First-principles data

[hybrid DFT (HSE06)] CaTiN2 (I41/amd) (remark: doubtful): theoretical band gap = 0.38 eV
[hybrid DFT (HSE06)] Rh2O3(II)-type Fe2O3 (Pbcn): theoretical band gap = 2.18 eV; vs experiment: Fe2O3 (α, R-3c): band gap = 2.2 eV (pure)
[BEEF-vdW] orthorhombic ordered HgSe0.6Te0.4 (Imm2), at p = 2 GPa: theoretical band gap = 0.00 eV
[B1WC] Na2YScTe4 (P2/m): theoretical band gap = 1.62 eV
[TASK] cubic Fe2GeTi (Fm-3m), at the lattice parameters of HfFe2Ge (remark: doubtful: the cells may be in different spin or electronic states, so their differences needn't come from the stated change): theoretical band gap = 0.00 eV
[hybrid DFT (HSE06)] rhombohedral GaNV6 (R-3): theoretical band gap = 0.00 eV
[rMS-RPBEl] hexagonal Ga2V (P6222): theoretical band gap = 0.00 eV
[r2SCAN+D4] orthorhombic FGaS (Amm2): theoretical band gap = 2.67 eV
[HSE06+D3(BJ)] Se (C2221): theoretical band gap = 1.60 eV; vs experiment: Se (grey selenium): band gap = 1.8 eV (300 K)
[mBEEF] monoclinic Se6TaW2 (Cm), at the lattice parameters of W2VSe6: theoretical band gap = 0.00 eV
[DSH+SOC] Hg7O3Cl2 (Pbcm): theoretical band gap = 2.21 eV
[HSE06+D3(BJ)] trigonal Nb3S8Ti (P-3m1), -2% (0001) biaxial strain: theoretical band gap = 0.00 eV
[HSE06+D3] monoclinic CF3I3Si (C2/m): theoretical band gap = 4.08 eV
[DFT (PBEsol)] hexagonal CaRh3Sn2 (P6/mmm): theoretical band gap = 0.00 eV
[TASK] B8 barium oxide, -2.4% biaxial strain in (11-20), no Poisson relaxation: theoretical band gap = 3.90 eV; vs experiment: unstrained BaO (NaCl structure, Fm-3m): band gap = 3.98 eV (2 K, direct, at X)
[r2SCAN+D3(BJ)] monoclinic carbon tetrabromide (C2/c): theoretical band gap = 2.97 eV